Computed values

compound & symmetry & system & method & result \\
\hline
TiMoSe2Te2 & P3m1 & neutral Te-on-Se antisite (next to 3 Mo), 24-atom cell & r²SCAN+rVV10 & DOS within ~0.4 eV of E$_{F}$ 0.362 states/eV per atom \\
orthorhombic In$_{3}$AlNP$_{3}$ & Amm2 & neutral indium vacancy (next to 1 N), 32-atom supercell & PBE & calculated energy gap between occupied and unoccupied states 0.000 eV \\
orthorhombic GeHfO$_{4}$ & Cmmm & (100) surface, t$_{film}$ = 9.8 Å & WC & CBM depth below vacuum 7.24 eV \\
trigonal ZrTiS$_{2}$Se$_{2}$ & P$\bar{3}$m1 & - & r2SCAN & DOS within ~0.4 eV of E$_{F}$ 0.137 states/eV per atom \\